Compound	Symmetry	System	Theory	Remark	Result
PdCuSbO	P4/nmm, tetragonal	-	PBEsol	-	density of states N(E) averaged over approximately E_F ± 0.2 eV 0.575 states/eV per atom; VRH shear modulus G 11.36 GPa; polycrystalline Young's modulus (Hill) 32.70 GPa; elastic tensor component C11 137.8 GPa; elastic tensor component C12 116.1 GPa; elastic tensor component C13 65.01 GPa
SrMg2Sn2	I4/mmm, tetragonal	-	rev-vdW-DF2	-	density of states N(E) averaged over approximately E_F ± 0.2 eV 0.349 states/eV per atom
In3Ge	I4/mmm, tetragonal	at the lattice parameters of In3Sn	PBEsol	doubtful	density of states N(E) averaged over approximately E_F ± 0.2 eV 0.476 states/eV per atom
MgAs4	P2_1/c, monoclinic	-	PBEsol	-	calculated energy gap 0.00 eV